* MoP2 in Cmc2_1, (010) facet, film thickness 16.7 Å: vdW-DF2 density of states N(E) averaged over approximately EF ± 0.2 eV 0.244 states/eV per atom